DFT results

formula  system  functional  Bader charge of Cr [e]  Hirshfeld moment of Cr [μB]  net spin moment [μB]  shortest Cr-Se distance [Å]  shortest Cr-Mo distance [Å]
single Cr atom on suspended single-layer 1H-MoSe2 with one V_Se in the top face  adsorption geometry, approach from the underside  r2SCAN+rVV10  0.82  4.43  6  2.49  3.10